PBEsol predicts that ordered HgS$_{0.4}$Te$_{0.6}$ (#119) (applied [001]–[110] shear of +2.25%) has a strain-induced change in total energy of 0.770 meV per atom and a τ of 0.362 GPa.
PET-MAD-S 1.6 (machine-learned potential) predicts that CdSiN$_2$ (#122) (ε$_{biax}$ = +1.2% in the (001) plane) has a strain-induced change in total energy of 2.406 meV per atom and a mean in-plane normal stress in the tension-positive convention of 2.679 GPa.
PET-OMat-S (machine-learned potential) predicts that CrMn2Co (Fm-3m) (+2.4% biaxial strain in the (110) plane, other dimensions held) has a strain-induced change in total energy of 17.05 meV per atom and a mean in-plane normal stress in the tension-positive convention of 9.764 GPa.
r2SCAN predicts that ordered Ga$_{0.6}$Al$_{0.4}$P$_{0.4}$Sb$_{0.6}$ (#119) (applied [110]–[001] shear of +1.5%) has a strain-induced change in total energy of 0.866 meV per atom and a τ of 0.736 GPa.
r2SCAN predicts that Pt$_3$In$_2$ (#194) (-3% axial strain in the [1$\bar{1}$00] direction) has a strain-induced change in total energy of 11.70 meV per atom and a uniaxial normal stress (compression negative) of -6.760 GPa.
EAM (force field) predicts that NiAu$_8$ (#139) (+2% axial strain in the [100] direction) has a strain-induced change in total energy of 1.675 meV per atom and a uniaxial normal stress (compression negative) of 1.544 GPa.
WC predicts that In2Al3PAs4 (Imm2) (+3% biaxial strain in the (001) plane, other dimensions held) has a strain-induced change in total energy of 19.74 meV per atom and a mean in-plane normal stress in the tension-positive convention of 3.986 GPa.
PET-MAD-S 1.6+D3(BJ) (machine-learned potential) gives Bi6S2Te7 (C2/m) (-1.5% biaxial strain in the (100) plane) a strain-induced change in total energy of 3.061 meV per atom and a mean in-plane normal stress in the tension-positive convention of -0.970 GPa.
PBEsol predicts that RuIn$_3$ (#136) (ε$_{biax}$ = +1.5% in the (110) plane) has a strain-induced change in total energy of 4.956 meV per atom and a mean in-plane normal stress in the tension-positive convention of 2.545 GPa.
PET-OMat-S (machine-learned potential) predicts that Nb$_3$CoNi$_2$Si$_3$ (#156) (ε$_{biax}$ = +1% in the (0001) plane) has a strain-induced change in total energy of 1.422 meV per atom and a mean in-plane normal stress in the tension-positive convention of 1.465 GPa.
MACE-MPA-0 (machine-learned potential) predicts that CdZnSnO$_4$ (#51) (-1% axial strain in the [001] direction) has a strain-induced change in total energy of 0.421 meV per atom and a uniaxial normal stress (compression negative) of -1.010 GPa.
LAK gives ordered In$_{0.5}$Al$_{0.5}$As (#156) (ε$_{biax}$ = -1% in the (11$\bar{2}$0) plane) a strain-induced change in total energy of 2.349 meV per atom and a mean in-plane normal stress in the tension-positive convention of -1.384 GPa.